First-principles data

ordered BaGe3Te3.5Se0.5 (Cm, monoclinic) | DFT (r2SCAN) | electron effective mass m* 0.25 m_e
Pt2SSe3, Te substituting for Se (site 2 of 2) in a sheet, 1 in 12 | HISS+SOC | calculated maximum bandgap in the neighbourhood of the Fermi energy 2.002 eV | calculated occupied-unoccupied gap 2.002 eV